First-principles data

| Compound | Space group | Theory | Bulk modulus B_0 [GPa] |
|---|---|---|---|
| Sc2SiS | Cmcm | r2SCAN meta-GGA | 104 |
| C11H13CuN5O4 | P-1 | r²SCAN+rVV10 | 20 |